formula & space group & theory & remark & alloy formation enthalpy from the P-43m parent compounds Ba$_3$PbO$_5$ and Sr$_3$PbO$_5$ [meV atom⁻¹] \\
\hline
tetragonal PbSr$_2$BaO$_5$ & P-42m, #111 & MS1 & doubtful: the cell and its end members may not have kept one structure & 4.015 \\